non-crystalline SiO2 with 4.1 surface OH groups per square nanometer, reaction O-[C5H13O2Si]* + RuCp2 → O-Ru(C5H5)* + [C5H13O2Si]C5H5 (RuCp2 = bis(cyclopentadienyl)ruthenium) at a full inhibitor layer of trimethoxy(propyl)silane (bound by Si(nPr)(OMe)3 + H* → SiC5H13O2* + CH4O; 2.8 per nm²), less one molecule per cell,, 1.45 nm² cell, gas at 10 Pa / transition-state theory on ωB97M-V//r2SCAN+rVV10 (remark: not checked against measurements; a higher saddle may lie on the way; from a constrained structure, not a true saddle; one patch of a glass that a learned potential made; the slab has a lower form; with estimated vibrations) / log10 of the rate constant of the reaction from the adsorbed state in s⁻¹ (250 °C): -25.6